Calculated properties

PdPtAs<sub>4</sub> [P2<sub>1</sub>/c, monoclinic], (001) slab, 6.0 Å thick film
functional: DFT-PBEsol
IP: 5.0 eV

ordered Cd<sub>0.25</sub>Hg<sub>0.125</sub>Zn<sub>0.625</sub>S [Cm, monoclinic], P dopant on a S site (P<sub>S</sub>) (site 8 of 8), 12.5% P substitution
functional: DFT-r2SCAN
a-axis length: 14.78 Å
cell length b: 3.834 Å
unit-cell edge length c: 13.89 Å
mean dopant–neighbour distance over the 4 closest atoms: 2.448 Å
ΔV/V (per-atom volumes): -0.092 %

MgBe2Zn2S5 [R3m], (11-20) surface, 5.5 Å film
functional: DFT-HSE06
surface energy γ: 0.5 J m-2

Ba4Ga [I4/m]
functional: DFT-r2SCAN
a-axis length: 11.00 Å
unit-cell edge length c: 4.216 Å

Co<sub>5</sub>NiPt<sub>2</sub> [Amm2, orthorhombic]
functional: DFT-PBEsol
net magnetization: 1.2 μB per atom

Ti<sub>2</sub>TaMo<sub>6</sub> [C2/m, monoclinic], (010) slab, 6.6 Å thick film
functional: r²SCAN+SOC
work function φ: 4.8 eV

inverse Heusler Mn<sub>2</sub>RuSn [F-43m, cubic]
functional: PBEsol+DMFT
largest screened d-shell local moment in the paramagnetic phase: 3.645 μ_B
largest unscreened (instantaneous) d-shell local moment: 3.790 μ_B

fergusonite gadolinium niobate, Mg dopant on a Nb site (Mg<sub>Nb</sub>), substituted fraction x = 1/4
functional: DFT-PBEsol
substitution energy E<sub>sub</sub>: 8.2 eV

ordered W<sub>0.6875</sub>Mo<sub>0.3125</sub> [Pm, monoclinic]
functional: r²SCAN+D3(BJ)-ATM
near-Fermi-level density of states (DOS, window half-width ≈ 0.4 eV): 0.476 states/eV per atom

Nb<sub>2</sub>IrAl<sub>3</sub> [P6<sub>3</sub>/mmc, hexagonal], (10-10) slab, 4.5 Å thick film
functional: MS0
remark: doubtful: it includes the strain energy of another functional's geometry
surface energy γ: 2.1 J m-2

Ga<sub>3</sub>AlN<sub>3</sub>As [Pm, monoclinic]
functional: DFT-r2SCAN
ΔE<sub>f</sub>: -0.5 eV/atom

MgTiO<sub>3</sub> (magnesium titanate) [P-1, triclinic], (100) slab, 10.0 Å thick film
functional: DFT-PBEsol
surface energy γ: 0.8 J m-2